Ti<sub>22</sub>WO<sub>48</sub> (P2/m) | r2SCAN+U | heat of formation: -3.13 eV per atom